compound, symmetry, case, functional, remark, result
amorphous indium-gallium oxide (1:5 In:Ga), -, "O atom (bonded to 3 Ga; 2.55 Å from the defect) at interstitial H (charge +1; as a hydroxyl; nearest metals Ga at 2.4 Å, Ga at 2.5 Å, Ga at 2.6 Å, Ga at 3.0 Å and Ga at 3.4 Å)", HSE06 on r²SCAN geometries, such values missed their lab check; a learned potential made the glass, oxygen-17 quadrupolar coupling C_Q 3.90 MHz
HfZrO4, Pc, "La on the Hf site, total magnetic moment 3 μB for q = +2 and 2 μB for q = +1", DD-r²SCAN, the same atoms are lower as another defect; the spin is unsure; such values missed their lab check, "1D effective phonon energy ħΩ, charge +2, +2/+1 CCD 28 meV; Franck–Condon relaxation energy in charge state +1 after a vertical transition from charge state +2 1.31 eV; Huang–Rhys factor for lattice relaxation after the charge-state change +2 → +1, evaluated in charge state +1 38; 1D effective phonon energy ħΩ, charge +1, +2/+1 CCD 30 meV; emission linewidth at 0 K for electron capture by the +2 charge state 0.54 eV"
the reaction Al(acac)(CH3)2* → Al(acac)(CH3)* + CH3* on Al/Ru-terminated RuAl(110), -, acac: acetylacetonate, harmonic transition-state theory on rev-vdW-DF2, this method missed its lab check on barriers, "decadic logarithm of the forward rate coefficient in s⁻¹ at 200 °C 12.2; decadic logarithm of the forward rate coefficient in s⁻¹ at 300 °C 12.3; decadic logarithm of the forward rate coefficient in s⁻¹ at 400 °C 12.3; log10 k_b (s⁻¹ per site, unit coverages) at 300 °C 10.9; log₁₀ of the surface reaction probability per collision from the gas phase at 300 °C 0.0"
transition state for the gas-phase ligand-exchange reaction MoH(O)2Br + SiH4 → MoH2(O)2 + SiH3Br, -, singlet pathway, ωB97X-D3(BJ), -, length of the breaking Mo–Br bond 2.55 Å; Mayer bond index of the breaking Mo···Br bond 0.63; length of the breaking Si–H bond 1.72 Å; Mayer bond index of the breaking Si···H bond 0.39; Mo-H distance (forming bond) 1.79 Å; Mayer bond order between the bond-forming Mo and H atoms 0.53
amorphous indium-zinc oxide (2:1 In:Zn), -, "O atom (bonded to 3 In and 1 Zn; 3.28 Å from the defect) at an O vacancy holding one H (charge +1; as H on metal; the missing O was bonded to 3 In and 1 Zn; nearest metals Zn at 2.0 Å, In at 2.1 Å, In at 2.2 Å, In at 2.8 Å and In at 3.5 Å)", r2SCAN meta-GGA, such values missed their lab check; a learned potential made the glass, oxygen-17 quadrupolar coupling C_Q 1.69 MHz; quadrupolar asymmetry 0.19
rutile GeO2 (P42/mnm) with Zr on 4.17% of the Ge sites (1.5×10²¹ cm⁻³), -, "periodic array of neutral dopants, at the undoped r2SCAN lattice, no spin-orbit coupling", LAK on r²SCAN geometries, not checked against measurements, ⟨E⟩ − E_VBM of the lowest Zr d conduction-band level 4.54 eV; onset of the lowest Zr d-derived states in the conduction band above the valence band maximum 4.41 eV; top of the lowest Zr d level in the conduction band above the valence band edge 4.60 eV; occupation of the lowest Zr d level in the conduction band 0.0 %; Zr site-projected fraction of the lowest Zr d-like CB state 67 %
encounter complex for gas-phase conversion of HfH2F2 and AlH3 into HfH3F and AlH2F by ligand exchange, -, singlet state, PW6B95-D3(BJ)//ωB97X-D3(BJ), not checked against measurements, relative enthalpy at 298 K (vs. separated reactants) -163.2 kJ/mol
pristine GaAs(110), -, "surface Ga atom (bonded to 3 As, and to Cl of the adsorbate; 0.3 Å below the adsorbate-free surface's top heavy atom) beside the adsorbed product of the step TiCl4 → TiCl3* + Cl*, adsorption density 0.74 nm⁻²", PBEsol ΔSCF on r²SCAN+rVV10 geometries, "its lab check passed, but had no case like this; its calibration, in a metal, may not carry over; the product may have lower forms", "Ga 2p3/2 BE (vs. E_vac of the adsorbate-free surface, one-point calibration to experiment) 1121.77 eV"
gas-phase protolysis Cu(P(CH3)3)Cp + N2H4 → Cu(P(CH3)3)(NH2NH) + CpH, -, -, PW6B95-D3(BJ)//ωB97X-D3(BJ), the same calculation in ωB97M-V missed its lab check on transition metals' reaction enthalpies, molar reaction enthalpy Δ_rH at T = 298 K 121.7 kJ/mol
interstitial H near the interface of HfO2 on Si(001), -, "0.5 Å into the Si from interface 2, the lower (001) face of Si against HfO2, bonded to 1 O at charge +1, bonded to 2 Hf at charge -1", HSE06 hybrid DFT, one site in one model; this method missed its lab check, "isotropic hyperfine coupling constant A_iso of the 29Si nucleus with the most spin density, charge state 0 -280.7 MHz"
solid Os(cod)(C7H5F3) (C7H5F3 has SMILES FC(F)(F)c1ccccc1), -, "molecular crystal, space group P212121, 4 formula units per primitive cell, hypothetical structure by analogy with the ruthenium compound", PBE0-D4//rev-vdW-DF2, the same calculation in rev-vdW-DF2 missed its lab check on differences between like compounds, "static sublimation energy without vibrational contributions 97.2 kJ/mol; enthalpy of sublimation at 298 K, estimated as the static sublimation energy minus 2RT 92.2 kJ/mol; van der Waals (D4) contribution to the static-lattice sublimation energy 106.1 kJ/mol"
surface reaction (CH3)2NNH2_ads → CH3N(CH2)NH2_ads + H_ads on Rh(111) with 6.0 × 10¹⁴ cm⁻² of preadsorbed Cl, -, A = 1.01 nm², optB88-vdW//rev-vdW-DF2, the same calculation in rev-vdW-DF2 missed its lab check on clean surfaces' barriers, transition-state energy relative to the adsorbed reactant 0.79 eV; difference in gas-referenced transition-state energy between the covered and clean surfaces (covered − clean) 0.02 eV
Ga-site vacancy close to the interface of SiO2 on the polar GaN faces, -, "depth 6.0 Å in GaN, interface 1 = Ga-polar (0001) GaN meeting SiO2, 4 N nearest neighbours", HSE06 hybrid DFT, one site in one model; a metastable level; the defect moves or rebonds away from this site; not converged with the cell's size; an unsure charge correction; this method missed its lab check, "vertical transition level relative to the valence band maximum of GaN, q = +3 → +2 2.39 eV; Franck-Condon shift in the final state of the +3 → +2 charge transition 1.17 eV; vertical transition level relative to the valence band maximum of GaN, q = +2 → +3 -0.29 eV; Franck-Condon shift in the final state of the +2 → +3 charge transition 1.52 eV; ΔQ between the relaxed geometries of charge states +3 and +2 8.9 amu^½ Å"
2H-AlN, -, "Ge–Sc defect pair (Ge_Al–Sc_Al), ground-state configuration in each charge state", HSE06 hybrid DFT, not checked against measurements, "lowest principal value of the defect elastic dipole, q = -1, Fermi energy at the valence-band maximum (expansion positive) 11.1 eV; middle principal elastic dipole moment at charge -1, Fermi level at VBM (sign convention: positive expands the crystal) 22.5 eV; largest principal value of the elastic dipole tensor in charge state -1 with the Fermi level at the VBM (positive for lattice expansion) 25.1 eV"
amorphous gallium-zinc oxide (5:1 Ga:Zn), -, "Ga atom (neighbours O at 1.83, 1.84, 1.86 and 1.87 Å; nearest metal Ga at 3.06 Å; 2.59 Å from the defect) at interstitial H (charge 0; as unbonded H; nearest metals Zn at 2.4 Å, Ga at 2.6 Å, Ga at 2.7 Å, Ga at 2.7 Å and Ga at 2.8 Å)", LAK on r²SCAN geometries, a learned potential made the glass; the isotropic part lacks core polarization; this form is never the stable one in HSE06, isotropic average Tr(A)/3 of the ⁶⁹Ga hyperfine tensor -44.5 MHz; smallest-magnitude principal value of the ⁶⁹Ga hyperfine tensor -43.3 MHz; intermediate-magnitude principal value of the ⁶⁹Ga hyperfine tensor -44.6 MHz; ⁶⁹Ga hyperfine tensor eigenvalue of greatest magnitude -45.6 MHz
pristine (110) surface of rutile TiO2, -, "ordered monolayer of the phosphonic acid C10H6F17O3P (R-PO(OH)2 → RPO3H* + H*, R = 1H,1H,2H,2H-perfluorodecyl, H* on a surface anion), packing density 3.49 molecules/nm², 2 per supercell", rev-vdW-DF2, this kind of calculation missed its lab check; sensitive to the slab's thickness; such tilts were far too large, tail tilt ⟨θ⟩ from the surface normal 12 °